We ran r²SCAN on a Ga atom (bonded to 4 O; 3.52 Å from the defect) at an O vacancy (charge 0; the missing O was bonded to 2 In and 1 Ga; nearest metals In at 1.6 Å, Ga at 1.8 Å, In at 2.7 Å, Ga at 3.0 Å and Ga at 3.3 Å) in amorphous indium-gallium oxide (1:2 In:Ga) (remark: not checked against measurements; a learned potential made the glass; with the core hole its sign may differ) and found that its initial-state Ga 1s core-level binding energy shift relative to the Ga average in the defect-free film is 0.18 eV and its initial-state Ga 1s core-level binding energy shift relative to the same atom in the defect-free structure is -0.07 eV.
When a Ga atom (neighbours O at 1.80, 1.80, 1.84 and 1.88 Å; nearest metal Ga at 2.92 Å; 2.58 Å from the defect) at interstitial H (charge +1; as a hydroxyl; nearest metals In at 2.5 Å, Ga at 2.6 Å, Zn at 2.6 Å, In at 2.6 Å and In at 2.7 Å) in amorphous In-Ga-Zn oxide (In:Ga:Zn = 3:1:1) is calculated with r²SCAN (remark: not checked against measurements; a learned potential made the glass; without the cell's charged background, about 0.2 eV higher per unit of positive charge; with the core hole its sign may differ), the initial-state Ga 1s core-level binding energy shift relative to the Ga average in the defect-free film is -0.03 eV and the initial-state Ga 1s core-level binding energy shift relative to the same atom in the defect-free structure is 0.23 eV.
We ran r²SCAN on a Ga atom (bonded to 4 O; 3.49 Å from the defect) at an O vacancy holding one H (charge +1; as H on metal; the missing O was bonded to 1 In, 1 Ga and 1 Zn; nearest metals Ga at 1.9 Å, In at 2.1 Å, Zn at 2.2 Å, Ga at 3.5 Å and Zn at 3.6 Å) in amorphous phase of In-Ga-Zn-O with 1:4:1 cation stoichiometry (remark: not checked against measurements; a learned potential made the glass; without the cell's charged background, about 0.2 eV higher per unit of positive charge; with the core hole its sign may differ) and found that its initial-state Ga 1s core-level binding energy shift relative to the Ga average in the defect-free film is -0.06 eV and its initial-state Ga 1s core-level binding energy shift relative to the same atom in the defect-free structure is 0.10 eV.
When a Ga atom (bonded to 5 O; 3.46 Å from the defect) at an O vacancy holding one H (charge +1; as H on metal; the missing O was bonded to 1 In, 1 Ga and 2 Zn; nearest metals Zn at 1.9 Å, Zn at 2.0 Å, Ga at 2.4 Å, In at 2.4 Å and Zn at 2.9 Å) in amorphous phase of In-Ga-Zn-O with 1:3:6 cation stoichiometry is calculated with r²SCAN (remark: not checked against measurements; a learned potential made the glass; without the cell's charged background, about 0.2 eV higher per unit of positive charge; with the core hole its sign may differ), the initial-state Ga 1s core-level binding energy shift relative to the Ga average in the defect-free film is 0.07 eV and the initial-state Ga 1s core-level binding energy shift relative to the same atom in the defect-free structure is 0.15 eV.
We ran r²SCAN on a Ga atom (bonded to 4 O; 3.78 Å from the defect) at an O vacancy (charge 0; the missing O was bonded to 1 Ga and 3 Zn; nearest metals Zn at 1.5 Å, Zn at 1.6 Å, Zn at 1.9 Å, Ga at 1.9 Å and Zn at 3.7 Å) in amorphous gallium-zinc oxide (1:1 Ga:Zn) (remark: not checked against measurements; a learned potential made the glass; with the core hole its sign may differ) and found that its initial-state Ga 1s core-level binding energy shift relative to the Ga average in the defect-free film is -0.09 eV and its initial-state Ga 1s core-level binding energy shift relative to the same atom in the defect-free structure is 0.20 eV.
We ran r²SCAN on a Ga atom (neighbours O at 1.88, 1.90, 1.98 and 2.01 Å; H at 1.65 Å; nearest metal Ga at 2.95 Å; 1.65 Å from the defect) at an O vacancy holding two H (charge +2; as one H on metal and a hydroxyl; the missing O was bonded to 2 Ga and 1 Zn; nearest metals Zn at 1.7 Å, Ga at 1.8 Å, Ga at 3.1 Å, Ga at 3.3 Å and Ga at 3.3 Å) in amorphous gallium-zinc oxide (2:1 Ga:Zn) (remark: not checked against measurements; a learned potential made the glass; includes a lasting rearrangement of the glass; without the cell's charged background, about 0.2 eV higher per unit of positive charge; with the core hole its sign may differ) and found that its initial-state Ga 1s core-level binding energy shift relative to the Ga average in the defect-free film is 0.16 eV and its initial-state Ga 1s core-level binding energy shift relative to the same atom in the defect-free structure is 0.32 eV.
When a Ga atom (bonded to 4 O and 1 H; to 5 O without the defect; 2.02 Å from the defect) at an O vacancy holding one H (charge +1; as H on metal; the missing O was bonded to 3 Ga; nearest metals Ga at 2.0 Å, Ga at 2.0 Å, Ga at 2.2 Å, Ga at 3.1 Å and Ga at 3.3 Å) in amorphous Ga2O3 is calculated with r²SCAN (remark: not checked against measurements; a learned potential made the glass; without the cell's charged background, about 0.2 eV higher per unit of positive charge; with the core hole its sign may differ), the initial-state Ga 1s core-level binding energy shift relative to the Ga average in the defect-free film is 0.58 eV and the initial-state Ga 1s core-level binding energy shift relative to the same atom in the defect-free structure is 0.69 eV.
When a Ga atom (bonded to 5 O; 3.94 Å from the defect) at an O vacancy holding two H (charge 0; as two H on metals; the missing O was bonded to 3 Ga; nearest metals Ga at 1.9 Å, Ga at 2.0 Å, Ga at 2.1 Å, Ga at 3.7 Å and Ga at 3.9 Å) in amorphous In-Ga oxide (In:Ga = 1:5) is calculated with r²SCAN (remark: not checked against measurements; a learned potential made the glass; with the core hole its sign may differ), the initial-state Ga 1s core-level binding energy shift relative to the Ga average in the defect-free film is 0.06 eV and the initial-state Ga 1s core-level binding energy shift relative to the same atom in the defect-free structure is 0.08 eV.
We ran r²SCAN on a Ga atom (bonded to 5 O; 3.98 Å from the defect) at an O vacancy (charge +2; the missing O was bonded to 1 In and 2 Ga; nearest metals Ga at 1.9 Å, Ga at 2.3 Å, In at 2.5 Å, In at 3.0 Å and Ga at 3.2 Å) in amorphous phase of In-Ga-Zn-O with 2:3:1 cation stoichiometry (remark: not checked against measurements; a learned potential made the glass; without the cell's charged background, about 0.2 eV higher per unit of positive charge; with the core hole its sign may differ) and found that its initial-state Ga 1s core-level binding energy shift relative to the Ga average in the defect-free film is 0.47 eV and its initial-state Ga 1s core-level binding energy shift relative to the same atom in the defect-free structure is 0.19 eV.
We ran r²SCAN on a Ga atom (bonded to 4 O; 2.21 Å from the defect) at an O vacancy with one H 3.4 Å away (charge -1; as H on metal; the missing O was bonded to 3 In and 1 Ga; the metals nearest to the vacant site are Ga at 1.5 Å, Zn at 1.9 Å, Ga at 2.2 Å, Zn at 3.2 Å and Ga at 3.3 Å) in glassy InGaZnO4 (remark: not checked against measurements; a learned potential made the glass; metals trap two of the electrons, and in HSE06 such forms are almost never as stable as charge +1; without the cell's charged background, about 0.2 eV higher per unit of positive charge; with the core hole its sign may differ) and found that its initial-state Ga 1s core-level binding energy shift relative to the Ga average in the defect-free film is 0.06 eV and its initial-state Ga 1s core-level binding energy shift relative to the same atom in the defect-free structure is -0.03 eV.
We ran r²SCAN on a Ga atom (bonded to 4 O; 2.43 Å from the defect) at interstitial H (charge -1; as a hydroxyl; nearest metals Ga at 2.4 Å, Zn at 2.6 Å, Zn at 2.7 Å, Zn at 2.8 Å and Zn at 2.8 Å) in amorphous gallium-zinc oxide (1:5 Ga:Zn) (remark: not checked against measurements; a learned potential made the glass; metals trap two of the electrons, and in HSE06 such forms are almost never as stable as charge +1; includes a lasting rearrangement of the glass; without the cell's charged background, about 0.2 eV higher per unit of positive charge; with the core hole its sign may differ) and found that its initial-state Ga 1s core-level binding energy shift relative to the Ga average in the defect-free film is 0.09 eV and its initial-state Ga 1s core-level binding energy shift relative to the same atom in the defect-free structure is 0.07 eV.
When a Ga atom (bonded to 4 O; 3.67 Å from the defect) at interstitial H (charge -1; as H on metal; nearest metals In at 1.7 Å, Ga at 2.6 Å, In at 2.8 Å, In at 3.0 Å and In at 3.4 Å) in amorphous indium-gallium oxide (2:1 In:Ga) is calculated with r²SCAN (remark: not checked against measurements; a learned potential made the glass; usually not the lowest form at this charge; includes a lasting rearrangement of the glass; without the cell's charged background, about 0.2 eV higher per unit of positive charge; with the core hole its sign may differ), the initial-state Ga 1s core-level binding energy shift relative to the Ga average in the defect-free film is 0.41 eV and the initial-state Ga 1s core-level binding energy shift relative to the same atom in the defect-free structure is 0.09 eV.
When a Ga atom (bonded to 5 O; 3.61 Å from the defect) at an O vacancy (charge 0; the missing O was bonded to 3 In; nearest metals In at 1.6 Å, In at 2.2 Å, In at 2.6 Å, In at 2.8 Å and Ga at 3.0 Å) in amorphous indium-gallium oxide (3:1 In:Ga) is calculated with r²SCAN (remark: not checked against measurements; a learned potential made the glass; with the core hole its sign may differ), the initial-state Ga 1s core-level binding energy shift relative to the Ga average in the defect-free film is 0.02 eV and the initial-state Ga 1s core-level binding energy shift relative to the same atom in the defect-free structure is -0.05 eV.
We ran r²SCAN on a Ga atom (bonded to 4 O; to 5 O without the defect; 2.53 Å from the defect) at an O vacancy with one H 2.1 Å away (charge -1; as H on metal; the missing O was bonded to 1 In and 2 Ga; the metals nearest to the vacant site are Ga at 1.4 Å, In at 1.7 Å, Ga at 2.5 Å, Ga at 3.4 Å and Ga at 3.4 Å) in amorphous indium-gallium oxide (1:1 In:Ga) (remark: not checked against measurements; a learned potential made the glass; the structure isn't a minimum in HSE06; metals trap two of the electrons, and in HSE06 such forms are almost never as stable as charge +1; without the cell's charged background, about 0.2 eV higher per unit of positive charge; with the core hole its sign may differ) and found that its initial-state Ga 1s core-level binding energy shift relative to the Ga average in the defect-free film is 0.29 eV and its initial-state Ga 1s core-level binding energy shift relative to the same atom in the defect-free structure is 0.31 eV.
When a Ga atom (bonded to 4 O; 3.15 Å from the defect) at an O vacancy (charge +2; the missing O was bonded to 2 In and 2 Zn; nearest metals Zn at 1.8 Å, Zn at 2.0 Å, In at 2.4 Å, In at 2.4 Å and Ga at 3.1 Å) in amorphous phase of In-Ga-Zn-O with 5:1:3 cation stoichiometry is calculated with r²SCAN (remark: not checked against measurements; a learned potential made the glass; includes a lasting rearrangement of the glass; without the cell's charged background, about 0.2 eV higher per unit of positive charge; with the core hole its sign may differ), the initial-state Ga 1s core-level binding energy shift relative to the Ga average in the defect-free film is 0.35 eV and the initial-state Ga 1s core-level binding energy shift relative to the same atom in the defect-free structure is 0.39 eV.
When a Ga atom (bonded to 4 O; 3.94 Å from the defect) at interstitial H (charge -1; as H on metal; nearest metals Zn at 1.6 Å, Ga at 1.7 Å, Ga at 3.0 Å, Ga at 3.1 Å and Ga at 3.6 Å) in amorphous gallium-zinc oxide (5:1 Ga:Zn) is calculated with r²SCAN (remark: not checked against measurements; a learned potential made the glass; usually not the lowest form at this charge; without the cell's charged background, about 0.2 eV higher per unit of positive charge; with the core hole its sign may differ), the initial-state Ga 1s core-level binding energy shift relative to the Ga average in the defect-free film is 0.11 eV and the initial-state Ga 1s core-level binding energy shift relative to the same atom in the defect-free structure is -0.02 eV.
We ran r²SCAN on a Ga atom (bonded to 4 O; 3.27 Å from the defect) at an O vacancy holding one H (charge -1; as H on metal; the missing O was bonded to 1 In, 1 Ga and 2 Zn; nearest metals Ga at 1.9 Å, Zn at 2.1 Å, In at 2.4 Å, Zn at 2.6 Å and In at 3.3 Å) in amorphous phase of In-Ga-Zn-O with 1:1:4 cation stoichiometry (remark: not checked against measurements; a learned potential made the glass; it may ionize in a larger cell; metals trap two of the electrons, and in HSE06 such forms are almost never as stable as charge +1; without the cell's charged background, about 0.2 eV higher per unit of positive charge; with the core hole its sign may differ) and found that its initial-state Ga 1s core-level binding energy shift relative to the Ga average in the defect-free film is -0.29 eV and its initial-state Ga 1s core-level binding energy shift relative to the same atom in the defect-free structure is 0.04 eV.
We ran r²SCAN on a Ga atom (with a share of the trapped electrons; neighbours O at 1.91, 1.94 and 1.94 Å; nearest metal Ga at 2.44 Å; 1.54 Å from the defect) at an O vacancy holding one H (charge -1; as H on metal; the missing O was bonded to 2 Ga and 1 Zn; nearest metals Ga at 1.5 Å, Ga at 1.7 Å, Zn at 2.1 Å, Zn at 3.2 Å and Zn at 3.4 Å) in amorphous phase of In-Ga-Zn-O with 1:1:2 cation stoichiometry (remark: not checked against measurements; a learned potential made the glass; metals trap two of the electrons, and in HSE06 such forms are almost never as stable as charge +1; without the cell's charged background, about 0.2 eV higher per unit of positive charge; with the core hole its sign may differ) and found that its initial-state Ga 1s core-level binding energy shift relative to the Ga average in the defect-free film is 0.02 eV and its initial-state Ga 1s core-level binding energy shift relative to the same atom in the defect-free structure is -0.02 eV.
We ran r²SCAN on a Ga atom (bonded to 5 O; 3.99 Å from the defect) at an O vacancy holding one H (charge +1; as H on metal; the missing O was bonded to 3 In; nearest metals In at 2.1 Å, In at 2.2 Å, In at 2.9 Å, In at 3.7 Å and In at 3.7 Å) in amorphous phase of In-Ga-Zn-O with 4:1:1 cation stoichiometry (remark: not checked against measurements; a learned potential made the glass; without the cell's charged background, about 0.2 eV higher per unit of positive charge; with the core hole its sign may differ) and found that its initial-state Ga 1s core-level binding energy shift relative to the Ga average in the defect-free film is 0.01 eV and its initial-state Ga 1s core-level binding energy shift relative to the same atom in the defect-free structure is 0.02 eV.
When a Ga atom (bonded to 4 O; 2.94 Å from the defect) at interstitial H (charge -1; as a hydroxyl; nearest metals In at 2.4 Å, In at 2.7 Å, In at 2.8 Å, Ga at 2.9 Å and In at 3.4 Å) in amorphous phase of In-Ga-Zn-O with 10:1:1 cation stoichiometry is calculated with r²SCAN (remark: not checked against measurements; a learned potential made the glass; the structure isn't a minimum in HSE06; it may ionize in a larger cell; metals trap two of the electrons, and in HSE06 such forms are almost never as stable as charge +1; includes a lasting rearrangement of the glass; without the cell's charged background, about 0.2 eV higher per unit of positive charge; with the core hole its sign may differ), the initial-state Ga 1s core-level binding energy shift relative to the Ga average in the defect-free film is -0.10 eV and the initial-state Ga 1s core-level binding energy shift relative to the same atom in the defect-free structure is 0.03 eV.
We ran r²SCAN on a Ga atom (bonded to 4 O; 2.36 Å from the defect) at an O vacancy (charge +2; the missing O was bonded to 3 Ga; nearest metals Ga at 1.9 Å, Ga at 2.1 Å, Ga at 2.4 Å, Ga at 3.3 Å and Ga at 3.3 Å) in amorphous phase of In-Ga-Zn-O with 1:3:2 cation stoichiometry (remark: not checked against measurements; a learned potential made the glass; includes a lasting rearrangement of the glass; without the cell's charged background, about 0.2 eV higher per unit of positive charge; with the core hole its sign may differ) and found that its initial-state Ga 1s core-level binding energy shift relative to the Ga average in the defect-free film is 0.26 eV and its initial-state Ga 1s core-level binding energy shift relative to the same atom in the defect-free structure is -0.29 eV.